Simulation summary

r2SCAN gives an O atom (bonded to 3 In and 1 Zn; 2.42 Å from the defect) at an O vacancy (charge +2; the missing O was bonded to 2 In and 2 Zn; nearest metals In at 2.2 Å, Zn at 2.3 Å, Zn at 2.4 Å, In at 2.5 Å and In at 3.4 Å) in amorphous In-Ga-Zn-O (In:Ga:Zn = 4:2:3) (remark: such values missed their lab check; a learned potential made the glass) a ¹⁷O C_Q of -3.50 MHz and a ηQ of 0.54. r2SCAN gives a Zn atom (bonded to 4 O and 1 H; to 4 O without the defect; 2.02 Å from the defect) at an O vacancy holding two H (charge 0; as two H on metals; the missing O was bonded to 1 In, 2 Ga and 1 Zn; nearest metals Zn at 1.9 Å, Ga at 2.0 Å, In at 2.2 Å, Ga at 3.0 Å and Ga at 3.2 Å) in amorphous In-Ga-Zn-O (In:Ga:Zn = 1:2:1) (remark: not checked against measurements; a learned potential made the glass; includes a lasting rearrangement of the glass; with the core hole its sign may differ) a Zn 1s binding energy shift in the initial-state approximation, relative to the Zn mean in the pristine film of -0.30 eV and a Zn 1s binding energy shift in the initial-state approximation, relative to the same atom without the defect of 0.13 eV. r2SCAN+rVV10 predicts that α-AlF3(11-20) (1.39 nm² cell) has a highest occupied state of the slab relative to the vacuum level of -10.54 eV and a conduction band minimum of the slab relative to vacuum of -3.43 eV. harmonic transition-state theory on RPBE//rev-vdW-DF2 predicts that the reaction CH2C(CH2)NC(CH2)N* → CH2C(CH2)N* + CH2CN* on Ni-terminated δ-Ni2Si(100) (axes b < a < c) has a log10 of the rate constant of the forward reaction in s⁻¹ at 200 °C of 4.1, a log10 of the rate constant of the forward reaction in s⁻¹ at 300 °C of 5.9, a log10 of the rate constant of the forward reaction in s⁻¹ at 400 °C of 7.1 and a log10 of the site-normalized backward rate constant in s⁻¹ at unit coverages, 300 °C of -2.5. r2SCAN-D4//ωB97X-D3(BJ) gives ZrF3(CO)⁻ formation by electron attachment to gas-phase ZrF4(CO) with loss of a neutral fluorine atom (remark: not checked against measurements) a 0 K thermochemical threshold energy of 4.47 eV. rev-vdW-DF2 gives Mo substituting for one W atom at a depth of 4.6 Å in W(100) (remark: this method missed its lab check on pure metals) a substitution energy of Mo for W relative to bulk Mo and bulk W of -0.05 eV. B2GP-PLYP-D3(BJ)//ωB97X-D3(BJ) gives the gas-phase dissociative electron attachment e⁻ + SiH2MeCl → SiHMeCl⁻ + H (remark: not checked against measurements) a 0 K thermochemical threshold energy of 2.31 eV. PBEsol on r2SCAN+rVV10 geometries predicts that a shorted metal-ferroelectric-metal structure of Pca2_1 Hf0.5Zr0.5O2(001) with Mo-terminated MoN(0001) as top and bottom electrodes (tFE = 8 cation layers, ordered alloy, MoN (NiAs type) strained to match the FE, single domain, abrupt electrode/FE interfaces, P = 0 for cubic fluorite) (remark: not checked against measurements; the electrode is strained by up to 8.1%) has an out-of-plane electric field Ez inside the film (negative if antiparallel to P) of 4.0 MV/cm. harmonic transition-state theory on r2SCAN+rVV10//rev-vdW-DF2 predicts that Ta(NH)F4_ads → Ta(HF)NF3_ads on TaN(10-11) (ε phase, N surface termination) (remark: the same calculation in rev-vdW-DF2 missed its lab check on barriers) has a log10 of the rate constant of the forward reaction in s⁻¹ at 200 °C of -4.4, a log10 of the rate constant of the forward reaction in s⁻¹ at 300 °C of -1.2, a log10 of the rate constant of the forward reaction in s⁻¹ at 400 °C of 1.1 and a base-10 logarithm of the reverse reaction rate constant in s⁻¹ at 300 °C of 8.6. LDA on r2SCAN+rVV10 geometries gives a free-standing (100) slab of polar orthorhombic (Pca21) Hf0.5Zr0.5O2 with 6 cation layers (polar c axis, alternating Hf/Zr planes, 2 × (O → NH) per 26 Å² surface cell on each side) (remark: not checked against measurements) a surface energy per unit area (mean of both faces, relative to the crystal and free NH3 and H2O at 0 K) of 3.0 J/m^2, a relative energy (references: monoclinic P21/c bulk, free NH3 and free H2O, 0 K) of 841.9 meV per cation, an energy of the parent bulk crystal relative to the bulk monoclinic (P21/c) phase of 43.3 meV per cation and an energy of reaction of the bare film with NH3 to release H2O, per O replaced by NH (exothermic if negative) of 0.946 eV. r2SCAN-D4/SMD//B3LYP-D4 with 12 explicit outer waters gives the aqueous equilibrium [Ga(H2O)6]³⁺ + C4H2O4²⁻ ⇌ [Ga(C4H2O4)(H2O)4]⁺ + 2 H2O (ligand, in any protonation state: maleate) (remark: the same calculation in ωB97M-V/SMD missed its lab check; the method's mean absolute error on like measurements is 1.9 log units) a log₁₀ K_bind (25 °C) of 8.1. HSE06 on r2SCAN geometries gives an O atom (neighbours Ga at 1.82 Å (which has 4 O), Ga at 1.94 Å (3 O), Ga at 1.96 Å (5 O); 2.8 Å from the defect) at an O vacancy (charge 0; the missing O was bonded to 3 Ga; nearest metals Ga at 1.5 Å, Ga at 1.7 Å, Ga at 2.7 Å, Zn at 3.1 Å and Zn at 3.2 Å) in amorphous gallium zinc oxide with an atomic Ga:Zn ratio of 1:1 (remark: such values missed their lab check; a learned potential made the glass) a ¹⁷O C_Q of 6.09 MHz and a ηQ of 0.38. r2SCAN ΔSCF on r2SCAN+rVV10 geometries predicts that a C atom (bonded to 3 H and N) of intact adsorbed HNEtMe on bare (110) face of NiAl (θ = 1.08 nm⁻²) (remark: its lab check passed, but had no case like this; the hole is probably overscreened in this small cell) has a C 1s core-electron binding energy (CEBE) from EF on a scale anchored to one measured line of 286.03 eV. r2SCAN ΔSCF on r2SCAN+rVV10 geometries gives an Al atom (in C2H11AlHfN3; bonded to 2 N and 2 C) of the adsorbed product of the step Hf-N-H* + AlMe3 → Hf-N-AlMe2* + CH4 (earlier: HfCl4 binds at N-H and loses Cl as HCl, then NH3 replaces the grafted group's Cl with NH2, releasing HCl (three times)) on (0001)-oriented β-Si3N4 with surface concentrations of 6.0 × 10¹⁴ NH2/cm² and 6.0 × 10¹⁴ NH/cm² (θ = 0.67 nm⁻²) (remark: not checked against measurements; the product may have lower forms) a core-level shift (CLS) of Al 2p3/2 relative to aluminum coordinated to 3 C in the free AlMe3 molecule of -3.50 eV, an initial-state part of the Al 2p3/2 shift (relative to Al bonded to 3 C in gaseous AlMe3) of -2.18 eV and a final-state (screening) part of the Al 2p3/2 shift (relative to Al bonded to 3 C in gaseous AlMe3) of -1.32 eV. PBEsol at r2SCAN's lattice predicts that a defect pair of an In substitutional and a C interstitial in diamond cubic Si [Fd-3m] (charge -1, Cs symmetry, local vibrational mode: the highest of 3) has a vibrational wavenumber in the harmonic approximation using a cell with 64 sites and a single k point of 1085 1/cm. RPBE-D3//r2SCAN+rVV10 gives MeCHO adsorbed on amorphous HfO2 with 6.7 OH per nm² (coverage 0.84 per nm², intact) (remark: not checked against measurements; one small patch, and a learned potential made the glass; a bond of the surface opens) an electronic adsorption energy ΔE_ads, exothermic negative of -0.79 eV. B2GP-PLYP-D3(BJ)//ωB97X-D3(BJ) gives the gas-phase electron-impact dissociative ionization MoH(CO)3 + e⁻ → H⁺ + Mo(CO)3 + 2e⁻ (remark: not checked against measurements) a 0 K thermochemical threshold energy of 15.08 eV. r2SCAN-D4//PBE0-D3(BJ) gives the gas-phase reaction WO2Et2 → WO2HEt + C2H4 (remark: not checked against measurements) a heat of reaction at 298 K (ΔH, negative if exothermic) of 137.2 kJ/mol. HSE06 predicts that a defect pair of Al-site Y and a H interstitial in wurtzite AlN [P63mc] (lowest-energy configuration for each charge state) (remark: not checked against measurements) has an E_f(strained) − E_f(unstrained) for q = +1 at EF = E_VBM, hydrostatic ΔV/V0 = -1.5% of 281 meV, an E_f(strained) − E_f(unstrained) for q = +1 at EF = E_VBM, hydrostatic ΔV/V0 = +1.5% of -273 meV, a formation enthalpy change of the defect in charge state +1 with -2% equibiaxial strain in the (001) plane, Fermi energy at the valence-band edge of 456 meV, a formation enthalpy change of the defect in charge state +1 with +2% equibiaxial strain in the (001) plane, Fermi energy at the valence-band edge of -461 meV, an E_form(ε = -1%) − E_form(ε = 0), uniaxial σ ∥ [100], q = +1, EF = EV, lowest-energy orientation of 71 meV and an E_form(ε = +1%) − E_form(ε = 0), uniaxial σ ∥ [100], q = +1, EF = EV, lowest-energy orientation of -84 meV. PBE0-D4//rev-vdW-DF2 predicts that the Y(C5H5)3 crystal (molecules joined by long bonds, space group P21/c, 8 formula units per primitive cell, hypothetical packing copied from the Ho analogue) (remark: the same calculation in rev-vdW-DF2 missed its lab check on differences between like compounds) has an E_sub (no ZPE or thermal corrections) of 110.3 kJ/mol, a Δ_subH at 298 K (approximated by static Δ_subE − 2RT) of 105.3 kJ/mol and a dispersion component (D4) of the static energy of sublimation of 111.7 kJ/mol. r2SCAN gives cleavage through a sheet of Ir on Al sites in the (111) plane of Al [Fm-3m] (3.63 Ir per nm² or 1 per 4 primitive cells of the plane, neutral cell, cut between atomic planes 2.30 Å apart) a rigid-body separation energy E_sep at a crack opening of 0.25 Å of 0.193 J/m^2, a rigid-body separation energy E_sep at a crack opening of 0.45 Å of 0.504 J/m^2, a rigid-body separation energy E_sep at a crack opening of 0.49 Å of 0.570 J/m^2, a rigid-body separation energy E_sep at a crack opening of 0.65 Å of 0.833 J/m^2, a rigid-body separation energy E_sep at a crack opening of 0.9 Å of 1.188 J/m^2 and a rigid-body separation energy E_sep at a crack opening of 1.4 Å of 1.648 J/m^2. r2SCAN-D4//PBE0-D3(BJ) predicts that the gas-phase reaction ZnMe(CH2Ph) → ZnMe + CH2Ph (remark: the same calculation in ωB97M-V missed its lab check) has a bond dissociation enthalpy, ΔH_298 of 230.5 kJ/mol. PBE0-D3(BJ) predicts that the gas-phase reaction Ti(NMe2)4(PH3) → Ti(NMe2)4 + PH3 (remark: a ligand is only loosely held) has a Ti-P internuclear distance to the outgoing ligand in the undissociated reactant of 3.994 Å, a total Mayer-Wiberg bond order to the leaving ligand of 0.00, a total Bader charge of the departing ligand in the reactant complex of 0.00 e and an electronic dissociation energy to frozen fragments of 22 kJ/mol. r2SCAN+rVV10 gives Nb_Hf defect in a free-standing 1T-HfSe2 monolayer (remark: depends on the cell's size; such values missed their lab check) a (-2/-1) level relative to the valence band maximum of 1.21 eV, a (-2/-1) level's depth below the conduction band minimum of -0.26 eV and a (-1/-2) charge transition level relative to the vacuum level of -4.69 eV. PBE0-D3(BJ)//ωB97X-D3(BJ) gives the gas-phase dissociation Ga(iPr)2 → Ga(iPr) + iPr (remark: not checked against measurements) a D_0 of 1.08 eV. B2GP-PLYP-D3(BJ)//ωB97X-D3(BJ) predicts that the TiF4⁻ + NH3 channel of dissociative attachment to TiF4(NH3) in the gas phase (remark: not checked against measurements) has a 0 K thermochemical threshold energy of -0.86 eV. rev-vdW-DF2//PBE0-D3(BJ) gives the gas-phase reaction Al(C2H5)3 → AlH(C2H5)2 + C2H4 (remark: the same calculation in ωB97M-V missed its lab check) a ΔH_rxn at 298 K of 112.9 kJ/mol. scalar-relativistic r2SCAN predicts that the Cl–Rh pair (neutral atoms, isolated) (lowest electronic state found, unrestricted calculation) has a spin-squared expectation value ⟨S²⟩ at 1.2 Å of 2.01, a spin-squared expectation value ⟨S²⟩ at 1.3 Å of 2.01, a spin-squared expectation value ⟨S²⟩ at 1.4 Å of 2.01, a spin-squared expectation value ⟨S²⟩ at 1.5 Å of 2.01, a spin-squared expectation value ⟨S²⟩ at 1.6 Å of 2.01 and a spin-squared expectation value ⟨S²⟩ at 1.8 Å of 2.01. RPBE//rev-vdW-DF2 gives cleavage of chlorine from surface-bound AlH2Cl, with AlH2 and Cl both staying adsorbed, on θ-CuAl2(001) terminated by aluminum a forward barrier Ea,fwd, referenced to the adsorbed reactant of 0.25 eV and a transition-state level on the energy profile, with the gas-phase reactant as zero of -1.05 eV. r2SCAN ΔSCF on HSE06 geometries predicts that a Si atom (bonded to 4 N at 1.66 to 1.74 Å; 3.1 Å from the defect's centre; 6.8 Å into the amorphous Si3N4 from the interface) at an N vacancy (charge -3; 4.6 Å into the amorphous Si3N4 from the interface) in a stack of Si3N4 with an overlayer of SiO2 (remark: atoms' shifts narrowly missed their lab check; one small model of the interface; atoms move off their sites; the frozen core made Si's shifts 12% too large in test molecules) has a ΔBE(Si 2p) vs. the interior mean of defect-free amorphous Si3N4 of -2.44 eV. r2SCAN+rVV10 predicts that the band of the O-H stretch of OH bonded to three La (8 modes per cell) on hydroxylated hexagonal La2O3(0001), with 10.0 OH per nm² (1.2 nm² cell) (remark: not checked against measurements; one of several forms of this termination) has a per-cell infrared absorption intensity for light polarized normal to the surface of 48 km/mol. CCSD(T)//ωB97X-D3(BJ) gives the dissociation of an isolated CoHCl2 molecule into CoHCl and Cl⁻ upon capture of a free electron (remark: not checked against measurements; spin-contaminated) a 0 K thermochemical threshold energy of -0.71 eV.